crystal; space group; method; result
triclinic C₁₈H₂₈N₄O₂S₂Si; P-1, No. 2; r2SCAN+rVV10 shifted to the HSE06 gap; "index of refraction at 589 nm for light polarized 33° from the c-axis 1.66; refractive index for 589 nm light polarised at an angle of 25° to the a-axis 1.79; refractive index at 589 nm in a direction 42° from the b axis 1.89"
CH7N3O4S; P21/c; r2SCAN+rVV10 shifted to the HSE06 gap; "index of refraction at 589 nm for light polarized 44° from the c-axis 1.58; real part of the refractive index for E ∥ b at 589 nm 1.58; refractive index for 589 nm light polarised at an angle of 14° to the a-axis 1.65"